Cs₃(OH)₃·2H₂O [Amm2]
functional: r2SCAN+rVV10
calculated density: 3.94 g/cm³
energy relative to the most stable decomposition products: 12 meV/atom
crystal binding energy relative to isolated atoms: 3.55 eV/atom